{"compound": "pyrochlore Re2Cd2O7", "method": "MS2", "spin moment of Re [μB]": 0.74}